With RPBE, we obtain for Pd2 Si1 in P-62m, hexagonal (Fe2P structure, sheared on the (11-20) plane in the [0001] direction, all other stresses zero) a Cauchy shear stress τ under 1.4% shear deformation of 1.26 GPa, a Cauchy shear stress τ under 3.5% shear deformation of 3.12 GPa, a Cauchy shear stress τ under 7% shear deformation of 6.07 GPa, a Cauchy shear stress τ under 8.8% shear deformation of 7.32 GPa, a Cauchy shear stress τ under 10.5% shear deformation of 8.43 GPa and a Cauchy shear stress τ under 14% shear deformation of 10.2 GPa.
Calculations on Be in P63/mmc (in shear on (0001) along [1-100], other stresses relaxed) with DFT (PBEsol) yield a Cauchy shear stress τ under 1.4% shear deformation of 2.34 GPa, a Cauchy shear stress τ under 3.5% shear deformation of 5.78 GPa, a Cauchy shear stress τ under 7% shear deformation of 11.1 GPa, a Cauchy shear stress τ under 10.5% shear deformation of 15.3 GPa, a Cauchy shear stress τ under 12.2% shear deformation of 16.5 GPa and a Cauchy shear stress τ under 14% shear deformation of 16.9 GPa.
With DFT (r2SCAN), we obtain for an ordered alloy formed by replacing 1 out of every 2 Al atoms with B in Al1 N1 in P63mc, hexagonal (wurtzite, neutral AlBN2 cell (Cm), whole (0001) planes of B, shear on the (10-10) plane in the [-12-10] direction, other stresses relaxed) (remark: the cell distorts with no load, and only one orientation of that was followed; B has broken a bond, so the cell is no longer wurtzite) a Cauchy shear stress τ under 1.4% shear deformation of 1.40 GPa, a Cauchy shear stress τ under 3.5% shear deformation of 3.24 GPa, a Cauchy shear stress τ under 7% shear deformation of 5.59 GPa, a Cauchy shear stress τ under 10.5% shear deformation of 7.05 GPa, a Cauchy shear stress τ under 12.2% shear deformation of 7.43 GPa and a Cauchy shear stress τ under 14% shear deformation of 7.61 GPa.
With r2SCAN+rVV10, we obtain for P in Cmce, orthorhombic (black-P-type (axes a < c < b), [101] shear on the (010) plane, remaining stresses zero) a Cauchy shear stress τ under 1.4% shear deformation of 0.05 GPa, a Cauchy shear stress τ under 3.5% shear deformation of 0.15 GPa, a Cauchy shear stress τ under 7% shear deformation of 0.36 GPa, a Cauchy shear stress τ under 10.5% shear deformation of 0.59 GPa, a Cauchy shear stress τ under 12.2% shear deformation of 0.66 GPa and a Cauchy shear stress τ under 14% shear deformation of 0.70 GPa.
Calculations on an ordered alloy with P on 1 of 8 As sites in GaAs in F-43m (neutral Ga8As7P cell of symmetry F-43m, in shear on (111) along [11-2], other stresses relaxed) with DFT (r2SCAN) yield a Cauchy shear stress τ under 21% shear deformation of 5.65 GPa, a Cauchy shear stress τ under 24.5% shear deformation of 6.07 GPa, a Cauchy shear stress τ under 28% shear deformation of 6.34 GPa, a Cauchy shear stress τ under 31.5% shear deformation of 6.47 GPa, a Cauchy shear stress τ under 35% shear deformation of 6.46 GPa and a Cauchy shear stress τ under 38.5% shear deformation of 6.52 GPa.
With RPBE, we obtain for an ordered alloy formed by replacing 1 out of every 16 Ge atoms with O in Ge in Fd-3m, cubic ((111)[11-2] shear deformation of neutral Imm2-Ge15O, remaining stresses relaxed to zero) (remark: the cell distorts with no load, and only one orientation of that was followed) a Cauchy shear stress τ under 21% shear deformation of 3.50 GPa, a Cauchy shear stress τ under 24.5% shear deformation of 3.55 GPa, a Cauchy shear stress τ under 28% shear deformation of 3.50 GPa and a Cauchy shear stress τ under 31.5% shear deformation of 3.29 GPa.
Calculations on C1 W1 in P-6m2, hexagonal (WC structure, sheared on the (11-22) plane in the [-1-123] direction, all other stresses zero) with DFT (r2SCAN) yield a Cauchy shear stress τ under 1.4% shear deformation of 4.72 GPa, a Cauchy shear stress τ under 3.5% shear deformation of 12.1 GPa, a Cauchy shear stress τ under 7% shear deformation of 24.6 GPa, a Cauchy shear stress τ under 10.5% shear deformation of 36.9 GPa, a Cauchy shear stress τ under 14% shear deformation of 49.0 GPa and a Cauchy shear stress τ under 17.5% shear deformation of 60.2 GPa.
Calculations on N1 Ti1 in Fm-3m, cubic (shear plane (111), shear direction [1-10], remaining stresses zero) with RPBE yield a Cauchy shear stress τ under 1.4% shear deformation of 2.72 GPa, a Cauchy shear stress τ under 3.5% shear deformation of 6.68 GPa, a Cauchy shear stress τ under 7% shear deformation of 12.8 GPa, a Cauchy shear stress τ under 10.5% shear deformation of 18.4 GPa, a Cauchy shear stress τ under 14% shear deformation of 23.2 GPa and a Cauchy shear stress τ under 17.5% shear deformation of 26.7 GPa.